According to r2SCAN+U+rVV10, RbCuCl$_3$ [C2/c, No. 15] has a formation energy per atom of -1.38 eV per atom.

According to HSE06 hybrid DFT, RbAu(SeO$_4$)$_2$ [C2/m, No. 12] has a calculated smallest valence-to-conduction band separation at the same k-point of 3.19 eV, a calculated band gap with SOC of 3.27 eV and a calculated spin-orbit-corrected direct band-gap energy of 3.27 eV.

At the r2SCAN meta-GGA level, SrIn [Cmcm] shows a magnitude of C$_Q$(In) of 202 MHz and a highest ν$_{NQR}$(In) of 33.4 MHz.

According to r2SCAN meta-GGA, AgZn$_4$Al$_7$ [P$\bar{3}$m1, No. 164] has a 450 nm reflectance of 86 %, a 550 nm reflectance of 84 %, a 633 nm reflectance of 82 % and a 650 nm reflectance of 83 %.

According to r2SCAN shifted to the HSE06 gap, Sr$_2$BeSi$_2$O$_7$ [P$\bar{4}$2$_1$m, No. 113] has a direct absorption onset at α = 1 μm⁻¹ of 7.43 eV, a calculated E$_{onset}$ − E$_g$ of 0.62 eV, a direct absorption onset at α = 10 μm⁻¹ of 8.14 eV, a direct absorption coefficient at 589 nm of 0.00 per μm and a photovoltaic efficiency limit of a 0.5 μm film from direct optical transitions of 0.0 %.

At the r2SCAN+rVV10 shifted to the HSE06 gap level, K$_3$PrHo$_2$Te$_6$ [C2/m, No. 12] shows a refractive index along c* at a wavelength of 589 nm of 2.58, a refractive index along the b axis at 589 nm of 2.91 and a refractive index along the a axis at 589 nm of 2.91.

At the r2SCAN meta-GGA level, KNa$_2$LiRh$_2$O$_6$ [C2/m, No. 12] shows a m$_e$* of 5.40 m_0.

At the r2SCAN meta-GGA level, Ca$_5$La [Amm2, No. 38] shows a principal EFG component V$_{zz}$ at the La site of -2.56 ×10²¹ V/m², an asymmetry parameter η of the La EFG tensor of 0.68, a magnitude of C$_Q$(La) of 12.8 MHz and a highest ν$_{NQR}$(La) of 2.60 MHz.

At the r2SCAN+rVV10 level, Rb$_3$BaMg$_2$Cl$_9$ [P$\bar{3}$m1, No. 164] shows a ΔE(VB1–VB2) of 0.00 eV.

According to r2SCAN meta-GGA, Ti$_4$GeC$_3$ [P6$_3$/mmc, No. 194] has a Ti 3d partial density of states at the Fermi level per eV per Ti atom of 0.52, a Ge 4s partial density of states at the Fermi level per eV per Ge atom of 0.010, a Ge 4p partial density of states at the Fermi level per eV per Ge atom of 0.13 and a C 2p partial density of states at the Fermi level per eV per C atom of 0.050.

According to r2SCAN meta-GGA, Sc$_2$MgRh [Fm$\bar{3}$m, No. 225] has a Sc 3d partial density of states at the Fermi level per eV per Sc atom of 0.83 and a Rh 4d partial density of states at the Fermi level per eV per Rh atom of 0.34.

According to HSE06 hybrid DFT, Fr$_2$NaGaP$_2$ [Ibam, No. 72] has a calculated smallest valence-to-conduction band separation at the same k-point of 1.80 eV, a calculated band gap with SOC of 1.75 eV and a calculated spin-orbit-corrected direct band-gap energy of 1.75 eV.

According to r2SCAN meta-GGA, BaPtGe$_2$ [Cmcm, No. 63] has a magnitude of C$_Q$(Ge) of 24.8 MHz and a highest ν$_{NQR}$(Ge) of 4.10 MHz.

According to r2SCAN meta-GGA, CaLu$_2$O$_4$ [Cmcm, No. 63] has a linear pressure coefficient of E$_g$ of -24.3 meV/GPa, a calculated band gap volume deformation potential of 3.45 eV, a calculated direct-gap volume deformation potential a$_V$ of 3.13 eV and a K of 142 GPa.

At the r2SCAN+U level, Na2SrMnV2O8 [P21/c] shows a mean Bader basin volume V$_{Bader}$ of Na of 8.5 Å3, a mean Bader basin volume V$_{Bader}$ of Sr of 16.9 Å3, a mean Bader basin volume V$_{Bader}$ of Mn of 9.6 Å3, a mean Bader basin volume V$_{Bader}$ of V of 7.4 Å3 and a mean Bader basin volume V$_{Bader}$ of O of 15.7 Å3.

According to r2SCAN meta-GGA, Ba$_4$Nb$_{14}$O$_{23}$ [Cmmm, No. 65] has a stiffness matrix element C$_{44}$ of 105 GPa, a stiffness matrix element C$_{55}$ of 87.2 GPa and a stiffness matrix element C$_{66}$ of 64.5 GPa.